Computed values

Lu4ScGaAl2O12 (R3); MACE-MPA-0 (machine-learned potential) (remark: doubtful: the cell and its end members may not have kept one structure); mixing enthalpy with respect to R3 Lu$_{2}$GaAlO$_{6}$ and R3 Lu$_{2}$ScAlO$_{6}$ 2.164 meV atom⁻¹